DFT results

When ordered W0.5Mo0.5C in Pmm2 (-0.8% uniaxial strain along [010]) is calculated with r2SCAN, the cell length a is 2.834 Å, the cell length b is 2.893 Å, the unit cell dimension c is 5.062 Å, the theoretical density is 12.15 g/cm³, the mean nearest-neighbor separation is 2.194 Å and the min. W–1NN distance is 2.193 Å.